First-principles data

DFT-PBEsol gives Hf$_2$O [P$\bar{3}$m1] an elastic constant C13 of 128.3 GPa, an elastic constant C33 of 326.5 GPa, an elastic constant C44 of 117.4 GPa, a Poisson's ratio (Hill average) of 0.263, a longitudinal speed of sound in a polycrystal of 4.943 km/s and a transverse speed of sound in a polycrystal of 2.801 km/s.